Computed values

crystal, space group, case, functional, αL(300 K) from MD with a universal MLIP [×10⁻⁶ K⁻¹]
gadolinium trifluoride (GdF3), P6_3/m, temperature: 1200, "PET-OMat, by classical dynamics at 300 K", 19.4
VReCo2B2, Pmn2_1, temperature: 1600, "PET-MAD, by classical dynamics at 300 K", 8.3
divanadium hydride (V2H), P4_2/nnm, temperature: 800, "PET-MAD, by classical dynamics at 300 K", 2.9